According to r²SCAN+rVV10//rev-vdW-DF2, the reaction CHNH* → CH* + NH* on Ni-terminated δ-Ni2Si(100) (axes b < a < c) (remark: the same calculation in rev-vdW-DF2 missed its lab check) has an E$_{TS}$ − E$_{IS}$, with the adsorbed reactant as initial state of 1.39 eV. According to DFT-r2SCAN, a near-interfacial H_i defect in the SiO$_{2}$-on-Si(001) structure (model #2) (on the a-SiO$_{2}$ side, 5.3 Å from interface 1, bonds: 1 O at charge +1, 1 Si at charge -1) (remark: one site in one model; a metastable level in HSE06; its depth differs with its charge; the same calculation in HSE06 missed its lab check) has an ε(0/-1) − E$_{VBM}$, Si of 0.08 eV. At the RPBE//rev-vdW-DF2 level, the reaction Co(acac)* + H* → Co* + Hacac* on Co/Si-terminated CoSi(100) (Hacac: acetylacetone (enol), acac: acetylacetonate) (remark: this method puts whole depositions too far uphill) shows an energy of reaction with all species adsorbed separately of 0.65 eV. According to HSE06 on r²SCAN geometries, an O atom (of a hydroxyl; neighbours Ga at 1.94 Å (which has 4 O), Zn at 2.04 Å (4 O); H at 0.970 Å; 0.97 Å from the defect) at interstitial H (charge +1; as a hydroxyl; nearest metals Ga at 2.5 Å, Zn at 2.5 Å, In at 3.0 Å, Ga at 3.4 Å and In at 3.4 Å) in amorphous In-Ga-Zn-O (In:Ga:Zn = 1:4:1) (remark: such values missed their lab check; a learned potential made the glass) has a ¹⁷O NMR quadrupolar coupling parameter C_Q of -6.04 MHz and an asymmetry parameter η of the electric field gradient tensor of 0.58. According to r²SCAN+rVV10, Mo_2 on one layer of hexagonal BN (h-BN) (energetically preferred flat adsorption geometry) (remark: the flat form isn't level) has a closest Mo···Mo contact within the cluster of 2.01 Å, a nearest-neighbor distance to a surface N atom of 2.61 Å, a q$_{B}$(cluster) of 0.08 e, a net Hirshfeld spin moment of the cluster of 0.2 μ_B and an energy to detach the cluster from the support with its shape held frozen (positive if bound) of 0.50 eV. According to DFT-PBEsol, the band of the O-H stretch of OH bonded to two Hf (one mode per cell) at the reacting site before the step O-HfCl3* + H2O → O-HfCl2(OH)* + HCl (earlier: HfCl4 binds at O-H and loses Cl as HCl) on hydroxylated monoclinic HfO2(-111), with 2.3 terminal OH and 2.3 bridging OH per nm² (1.3 nm² cell) (remark: not checked against measurements) has an out-of-plane IR intensity per cell of 0.3 km/mol. According to RPBE ΔSCF on r²SCAN+rVV10 geometries, a surface Co atom (bonded to 7 Si, and to Si of the adsorbate; 0.5 Å below the adsorbate-free surface's top heavy atom) beside intact adsorbed SiF2 on CoSi$_{2}$(111) without adsorbates, its outer trilayer consisting of one Co plane between two Si planes (adsorbed at an areal density of 0.91/nm²) (remark: its lab check passed, but had no case like this) has a Co 2p3/2 binding energy shift relative to the substrate peak of 0.01 eV. According to DFT-r2SCAN, an O atom (bonded to 1 In, 1 Ga and 1 Zn; 3.54 Å from the defect) at an O vacancy holding one H (charge -1; as H on metal; the missing O was bonded to 1 Ga and 2 Zn; nearest metals Ga at 1.9 Å, Zn at 2.0 Å, Zn at 2.5 Å, Zn at 3.5 Å and Zn at 3.6 Å) in amorphous In-Ga-Zn-O (In:Ga:Zn = 1:1:4) (remark: such values missed their lab check; a learned potential made the glass; metals trap two of the electrons, and in HSE06 such forms are almost never as stable as charge +1; includes a lasting rearrangement of the glass) has a ¹⁷O NMR quadrupolar coupling parameter C_Q of 5.32 MHz and an asymmetry parameter η of the electric field gradient tensor of 0.41. According to r²SCAN+rVV10, the etch step (*Ge)(*Si)GeCl2 + HCl(g) → (*Si)GeCl3 + *GeH (HCl breaking the Ge-Ge back bond; once the site has reacted with 1 HCl) on Si0.5Ge0.5(100)-(2×1), with one Cl on each dimer atom (at the Ge that starts bonded to Cl at 2.17, Cl at 2.18, Si at 2.41 and Ge at 2.45 Å, whose 2.45 Å bond breaks, 1.22 nm² cell) (remark: includes the strain of a crowded layer; one random arrangement of the alloy) has a ZPE correction to E$_{a}$ (adsorbed state → TS) of -0.08 eV, a ZPE correction to E$_{TS}$ (referenced to the separated reactants) of -0.05 eV, a ΔZPE for reactant adsorption of 0.03 eV and a ZPE correction to the reaction energy (separated reactants → product) of 0.06 eV. According to B2GP-PLYP-D3(BJ)//ωB97X-D3(BJ), the gas-phase dissociation BMe2(NH3) → BMe2 + NH3 (remark: not checked against measurements) has a bond dissociation energy (BDE) at 0 K of 0.76 eV. At the RPBE//rev-vdW-DF2 level, the elementary step NH$_{2}$* + * → NH* + H* on Ru(10-11) shows an E$_{TS}$ − E$_{IS}$, with the adsorbed reactant as initial state of 0.83 eV. At the DFT-r2SCAN level, an In atom (bonded to 5 O; 3.05 Å from the defect) at an O vacancy holding one H (charge -1; as H on metal; the missing O was bonded to 2 In, 1 Ga and 1 Zn; nearest metals Zn at 2.1 Å, Ga at 2.2 Å, In at 2.6 Å, Ga at 3.2 Å and In at 3.2 Å) in reduced-density amorphous InGaZnO$_{4}$ (ρ = 4.75 g cm⁻³) (remark: such values missed their lab check, which had only other elements; a learned potential made the glass; it may ionize in a larger cell; metals trap two of the electrons, and in HSE06 such forms are almost never as stable as charge +1; includes a lasting rearrangement of the glass) shows a ¹¹⁵In quadrupole coupling C_Q (eQV_zz/h) of -117 MHz and an asymmetry parameter η of the electric field gradient tensor of 0.67. At the scalar-relativistic r²SCAN level, a two-atom system of uncharged N and S in free space (pair potential normalized to the Coulomb repulsion of the bare nuclei, lowest electronic state obtained) (remark: not checked against measurements) shows a V(r)/[Z₁Z₂e²/(4πε₀r)] at a separation of 0.1 Å of 0.525, a V(r)/[Z₁Z₂e²/(4πε₀r)] at a separation of 0.125 Å of 0.461, a V(r)/[Z₁Z₂e²/(4πε₀r)] at a separation of 0.15 Å of 0.410, a V(r)/[Z₁Z₂e²/(4πε₀r)] at a separation of 0.2 Å of 0.330, a V(r)/[Z₁Z₂e²/(4πε₀r)] at a separation of 0.25 Å of 0.266 and a V(r)/[Z₁Z₂e²/(4πε₀r)] at a separation of 0.3 Å of 0.213. At the PBEsol with a finer k-mesh on r²SCAN+rVV10 geometries level, an MFM capacitor at 0 V (ferroelectric: Pca21 HfO$_{2}$ (001), both electrodes: Si-terminated CoSi$_{2}$ (001)) (film thickness 8 cation planes, fluorite-structured CoSi$_{2}$ strained in-plane to match the film, atomically sharp interfaces, single-domain state, P measured from cubic fluorite) (remark: the same calculation in r2SCAN+rVV10 missed its lab check; the electrode is strained by up to 5.6%; includes any change in the interface's bonding) shows a Δφ$_{Bn}$ on switching P from pointing toward the electrode to pointing away from it of 0.07 eV. At the rev-vdW-DF2//r²SCAN+rVV10 level, the reaction Ru(EtCp)2 → Ru(EtCp)* + EtCp* (Ru(EtCp)2 = bis(ethylcyclopentadienyl)ruthenium) at a full inhibitor layer of aniline (bound by aniline → C6H6N* + ½ H2; 2.6 per nm²) on clean (110) surface of molybdenum (lateral cell area: 1.54 nm²) (remark: not checked against measurements; from a constrained structure, not a true saddle; its electronic state is in doubt) shows an apparent barrier (transition state vs. separated reactants) of 6.07 eV, an E$_{TS}$ − E$_{IS}$, with the adsorbed state as initial state (IS) of 6.76 eV and an E$_{TS}$(inhibited) − E$_{TS}$(uninhibited), each at its best site of 8.24 eV. At the scalar-relativistic MP2 level, a two-atom system of uncharged F and Cl in free space (lowest-energy state found, with respect to the isolated atoms) (remark: not checked against measurements) shows a pair potential V(r) at r = 0.35 Å of 1005.9 eV, a pair potential V(r) at r = 0.4 Å of 728.6 eV, a pair potential V(r) at r = 0.45 Å of 547.8 eV, a pair potential V(r) at r = 0.5 Å of 421.7 eV, a pair potential V(r) at r = 0.6 Å of 243.3 eV and a pair potential V(r) at r = 0.7 Å of 134.0 eV.